Compound  Functional  Remark  Result
amorphous Ge18Sb9Si9S64  a learned potential  -  ρ<sub>mass</sub> 2.638 g/cm³; atomic density 33.74 atoms/nm³; average coordination number 2.645
a-Hf<sub>0.53</sub>La<sub>0.38</sub>Zr<sub>0.09</sub>O<sub>0.98</sub>N<sub>0.55</sub>  r2SCAN with HSE06's shift  a learned potential made the glass  calculated band gap energy by the Tauc method 3.50 eV; index of refraction (n) for 633 nm light 2.320
amorphous Si52Sr35Al13 oxide  r2SCAN  a learned potential made the glass  ε<sub>s</sub> 8.16
a-Sn<sub>10</sub>Ge<sub>26</sub>Se<sub>64</sub> (at.%)  r2SCAN+rVV10  a learned potential made the glass  mass density ρ<sub>m</sub> 4.496 g/cm³; elastic modulus (E) 17.1 GPa; average coordination number 2.69; mean bond length 2.464 Å; formation energy per atom -0.236 eV/atom
a-Ge<sub>27</sub>Si<sub>13</sub>Te<sub>60</sub> (at.%)  r2SCAN+D3  a learned potential made the glass  formation energy per atom 0.0410 eV/atom
a-Sb<sub>44</sub>S<sub>56</sub> (at.%)  r2SCAN with HSE06's shift  a learned potential made the glass  index of refraction (n) for 1550 nm light 2.965
a-(Ta<sub>2</sub>O<sub>5</sub>)<sub>0.274</sub>(HfO<sub>2</sub>)<sub>0.519</sub>(Al<sub>2</sub>O<sub>3</sub>)<sub>0.207</sub>  r2SCAN+rVV10  a learned potential made the glass  mass density ρ<sub>m</sub> 7.475 g/cm³; elastic modulus (E) 130 GPa; average cation coordination number 5.72; mean bond length 1.995 Å; formation energy per atom -3.31 eV/atom
amorphous Ti32Ge31Nb26Ta11 oxide  r2SCAN+rVV10  a learned potential made the glass  mass density ρ<sub>m</sub> 4.634 g/cm³; elastic modulus (E) 87.9 GPa; average cation coordination number 5.11; mean bond length 1.888 Å; formation energy per atom -2.66 eV/atom
a-C<sub>45</sub>H<sub>45</sub>B<sub>10</sub> (mass density 2.194 g cm⁻³)  r2SCAN+rVV10  a learned potential made the glass  elastic modulus (E) 256 GPa; average coordination number 3.92; mean bond length 1.541 Å; formation energy per atom 0.209 eV/atom; pressure 23 GPa
a-Ge<sub>16</sub>Si<sub>13</sub>As<sub>29</sub>Te<sub>42</sub> (at.%)  r2SCAN with HSE06's shift  a learned potential made the glass; this method failed a lab check: Tauc gap, between like materials  calculated band gap energy by the Tauc method 0.738 eV
amorphous Ge26Sb13As5Se56  r2SCAN+rVV10  a learned potential made the glass  mass density ρ<sub>m</sub> 4.693 g/cm³; elastic modulus (E) 20.8 GPa; average coordination number 2.74; mean bond length 2.483 Å; formation energy per atom -0.153 eV/atom
a-(SiO<sub>2</sub>)<sub>0.561</sub>(Al<sub>2</sub>O<sub>3</sub>)<sub>0.23</sub>(B<sub>2</sub>O<sub>3</sub>)<sub>0.209</sub>  r2SCAN  a learned potential made the glass  ε<sub>s</sub> 4.84
a-(TiO<sub>2</sub>)<sub>0.432</sub>(WO<sub>3</sub>)<sub>0.333</sub>(Ta<sub>2</sub>O<sub>5</sub>)<sub>0.148</sub>(Nb<sub>2</sub>O<sub>5</sub>)<sub>0.086</sub>  r2SCAN with HSE06's shift  a learned potential made the glass  calculated band gap energy by the Tauc method 3.99 eV; index of refraction (n) for 633 nm light 2.127
a-(SnO<sub>2</sub>)<sub>0.766</sub>(In<sub>2</sub>O<sub>3</sub>)<sub>0.143</sub>(SiO<sub>2</sub>)<sub>0.091</sub>  r2SCAN+rVV10  a learned potential made the glass  mass density ρ<sub>m</sub> 6.283 g/cm³; elastic modulus (E) 120 GPa; average cation coordination number 5.66; mean bond length 2.063 Å; formation energy per atom -1.84 eV/atom
a-Ga<sub>14</sub>As<sub>48</sub>Se<sub>38</sub> (at.%)  r2SCAN+rVV10  a learned potential made the glass  mass density ρ<sub>m</sub> 4.673 g/cm³; elastic modulus (E) 26.3 GPa; average coordination number 2.91; mean bond length 2.453 Å; formation energy per atom -0.154 eV/atom
a-Ge<sub>24</sub>As<sub>37</sub>Se<sub>39</sub> (at.%)  r2SCAN  a learned potential made the glass  ε<sub>s</sub> 12.7
amorphous Sn77Zr23 oxide  r2SCAN+rVV10  a learned potential made the glass  mass density ρ<sub>m</sub> 6.245 g/cm³; elastic modulus (E) 126 GPa; average cation coordination number 6.04; mean bond length 2.087 Å; formation energy per atom -2.17 eV/atom
a-Si<sub>0.62</sub>Al<sub>0.38</sub>O<sub>1.27</sub>N<sub>0.36</sub>  r2SCAN+rVV10  a learned potential made the glass  mass density ρ<sub>m</sub> 2.735 g/cm³; elastic modulus (E) 131 GPa; average cation coordination number 4.12; mean bond length 1.720 Å; formation energy per atom -2.55 eV/atom
amorphous Sb54Ge12Te34  r2SCAN with HSE06's shift  a learned potential made the glass  index of refraction (n) for 1550 nm light 5.911
a-W<sub>60</sub>B<sub>40</sub>  r2SCAN  a learned potential made the glass  mass density ρ<sub>m</sub> 15.72 g/cm³; average coordination number 11.4; mean bond length 2.585 Å; formation energy per atom 0.0279 eV/atom
a-Hf<sub>0.62</sub>Si<sub>0.38</sub>O<sub>1.06</sub>N<sub>0.62</sub>  r2SCAN with HSE06's shift  a learned potential made the glass  calculated band gap energy by the Tauc method 3.90 eV; index of refraction (n) for 633 nm light 2.143
a-Si<sub>26</sub>Te<sub>12</sub>Se<sub>62</sub> (at.%)  r2SCAN with HSE06's shift  a learned potential made the glass  index of refraction (n) for 1550 nm light 2.390
a-Hf<sub>0.77</sub>Si<sub>0.15</sub>Zr<sub>0.08</sub>O<sub>1.41</sub>N<sub>0.4</sub>  r2SCAN  a learned potential made the glass  ε<sub>s</sub> 17.3
amorphous Al54Ti33Ge13 oxide  r2SCAN+rVV10  a learned potential made the glass  mass density ρ<sub>m</sub> 3.624 g/cm³; elastic modulus (E) 129 GPa; average cation coordination number 4.89; mean bond length 1.855 Å; formation energy per atom -3.02 eV/atom
a-Ge<sub>23</sub>Sb<sub>12</sub>Se<sub>65</sub> (at.%)  r2SCAN+rVV10  a learned potential made the glass  mass density ρ<sub>m</sub> 4.432 g/cm³; elastic modulus (E) 15.9 GPa; average coordination number 2.59; mean bond length 2.450 Å; formation energy per atom -0.194 eV/atom
amorphous In–Ge–Al–O (22.3 at.% In, 11.3 at.% Ge, 4.2 at.% Al and 62.3 at.% O)  r2SCAN with HSE06's shift  a learned potential made the glass  index of refraction (n) for 633 nm light 1.969
a-H<sub>30</sub>B<sub>29</sub>N<sub>21</sub>Si<sub>20</sub> (mass density 1.978 g cm⁻³)  r2SCAN with HSE06's shift  a learned potential made the glass; this method failed a lab check: refractive index  index of refraction (n) for 633 nm light 2.493
a-As<sub>18</sub>Te<sub>67.2</sub>Se<sub>14.8</sub> (at.%)  HSE06  a learned potential made the glass  calculated energy gap excluding band tails 1.27 eV
amorphous Sb47Te53  r2SCAN with HSE06's shift  a learned potential made the glass; this method failed a lab check: Tauc gap, between like materials  calculated band gap energy by the Tauc method 0.561 eV
amorphous Zr44La22Si20Hf14 oxide  r2SCAN+rVV10  a learned potential made the glass  mass density ρ<sub>m</sub> 5.673 g/cm³; elastic modulus (E) 101 GPa; average cation coordination number 6.06; mean bond length 2.158 Å; formation energy per atom -3.56 eV/atom
amorphous Ge6Sb6Se88  r2SCAN+rVV10  a learned potential made the glass  mass density ρ<sub>m</sub> 4.369 g/cm³; elastic modulus (E) 13.9 GPa; average coordination number 2.20; mean bond length 2.415 Å; formation energy per atom 0.0126 eV/atom
a-Si<sub>10</sub>As<sub>24</sub>Sb<sub>12</sub>Te<sub>42.7</sub>Se<sub>11.3</sub> (at.%)  r2SCAN+D3  a learned potential made the glass  formation energy per atom -0.00238 eV/atom